At the r2SCAN+rVV10 level, the etch step (*Ge)Ge(OH)3 + H2O(g) + NH3(g) → *GeH + Ge(OH)4(g) + NH3(g) (H2O breaking the last Ge-Ge back bond, with NH3 as the proton's relay; once the site has reacted with 2 H2O) on Ge(110) with a single hydrogen atom chemisorbed on each first-layer germanium atom (in-plane cell area of 1.36 nm²) shows a ΔE$_{ZPE}$, adsorbed reactant to TS of -0.01 eV, a ΔE$_{ZPE}$ of the transition state vs. separated reactants of 0.19 eV and a ZPE correction to the coadsorption energy of both molecules before reaction of 0.19 eV.